Simulation summary

| Compound | Space group | System | Functional | Remark | Result |
|---|---|---|---|---|---|
| Be3B2C (401) | Pnma | - | r2SCAN | - | surface energy 1.1 J/m2 |
| Sc6Hf2H15 | Imm2 | - | r2SCAN | - | bulk modulus 111 GPa |
| Mg6Ga2O9 | R-3m | - | r2SCAN | - | calculated least direct gap 1.88 eV |
| TaRu3 | Pm-3m | - | r2SCAN | - | formation energy -0.2 eV/atom |
| NaNiO2 | Pna21 | - | r²SCAN+U | - | largest altermagnetic splitting 0.18 eV; mean altermagnetic splitting 0.025 eV; lead of the best altermagnetic order over the best other 31.2 meV per magnetic atom |
| Tl2UO6 | Pbcn | - | r²SCAN+rVV10 | - | bulk modulus 119 GPa |
| ScCoNi3As4 | R3m | - | r²SCAN+rVV10 | - | density 7.11 g/cm³; energy above competing phases 81 meV/atom; cohesive energy 4.53 eV/atom; states at Fermi level 0.56 per eV per atom |
| Mg7NiMn6O14 | R-3 | double counting: following, bands: pbesol, kelvin: 600 | PBEsol+DMFT at 600 K, paramagnetic | - | paramagnet's gap by DMFT 4.4 eV; paramagnet's largest lasting local moment along one axis by DMFT 4.84 μB; largest instantaneous local moment along one axis by DMFT 4.85 μB |
| NiSc2F10 | C2/m | - | r2SCAN | - | net magnetic moment 0.0 μB/atom |
| NaFe4In2SbO12 | Pmma | - | r²SCAN+U | - | largest atomic moment 3.90 μB; magnetisation 0.00 T; lead of parallel spins over the best other order -204.1 meV per magnetic atom |
| Hf4CrFeAl6 | P-3m1 | - | r2SCAN | - | net magnetic moment 0.1 μB/atom |
| Si2O3I2 | P321 | - | diffusion Monte Carlo on cohesion (with LDA's fixed nodes, against r²SCAN+rVV10) | - | correction by diffusion Monte Carlo to the cohesive energy 0.01 eV per atom |
| Zn2OSe | P3 | - | r²SCAN+rVV10 | - | volume 17 Å³/atom |
| Sc2Fe (1-11) | P-1 | - | r2SCAN | perhaps lowered by a distortion | surface energy 1.4 J/m2 |
| CoRu2 | P-3m1 | - | PBEsol | the magnetic order is undecided | largest atomic moment 1.71 μB; magnetisation 0.00 T; size of the spin polarisation at Fermi level 0.00 %; lead of parallel spins over the best other order -1 meV per magnetic atom |
| Cu4CrSe5 | P3m1 | - | r²SCAN+rVV10 | the magnetic order is undecided | largest atomic moment 3.02 μB; magnetisation 0.00 T; size of the spin polarisation at Fermi level 0.00 %; lead of parallel spins over the best other order -1 meV per magnetic atom |
| Fe8Ge2Si9 | P4/mmm | no spin | r2SCAN | - | volume 12 Å³/atom |
| Y2Co3Zn14 | R-3m | double counting: fixed, kelvin: 600 | PBEsol+DMFT at 600 K with a fixed double counting | - | magnetic ions' share of the states at the poorer edge of the gap by DMFT, taken as 0 if there is no gap or a wide band sets it 0.00 % |
| FeScGaAlN4 | Cm | - | r2SCAN | - | largest atomic moment 3.27 μB; magnetisation 0.00 T; size of the spin polarisation at Fermi level 0.00 % |
| AlMo3N5 | C2221 | - | r2SCAN | - | formation energy -0.8 eV/atom |
| GeV2O5 | C2/c | - | r2SCAN | - | net magnetic moment 0.5 μB/atom |
| Nb4Cr3Cu3 | P4/nmm | - | r2SCAN | - | density 8.18 g/cm³; energy above competing phases 83 meV/atom; cohesive energy 4.71 eV/atom; states at Fermi level 0.64 per eV per atom |
| ZnPtS2 | P2/m | nonmagnetic calculation | r²SCAN+rVV10 | - | density 7.04 g/cm³; cohesive energy 4.17 eV/atom |
| CrTa17N9 | Cm | bands: pbesol | PBEsol+Gutzwiller | - | mass enhancement by the Gutzwiller approximation 1.04; electronic heat capacity coefficient γ by the Gutzwiller approximation, per formula unit 31.1 mJ/(mol K²); root-mean-square local moment along one axis by the Gutzwiller approximation, on the most magnetic site 1.88 μB |
| PdTl6Te2 | Fm-3m | - | r²SCAN+rVV10 | - | shear modulus 11 GPa; Young's modulus 29 GPa |
| Al3SbO6 | R-3 | - | r²SCAN+rVV10 | - | volume 11 Å³/atom |
| DyAl2PBr6 | P3 | - | r²SCAN+rVV10 | - | density 4.19 g/cm³; energy above competing phases 67 meV/atom |
| TiNb4Te2S6 | P63/mmc | - | r2SCAN | - | volume 20 Å³/atom |
| NiAs2O4 | P42/mbc | - | r²SCAN+U | - | formation energy -1.4 eV/atom |
| strontium triarsenide | C2/m | - | r²SCAN+rVV10 | - | formation energy -0.7 eV/atom |
| Fe3O4 | Ama2 | - | r²SCAN+U | - | calculated band gap 0.6 eV |
| CrTe | P42/mmc | (110) surface | r2SCAN | - | surface energy 0.4 J/m2 |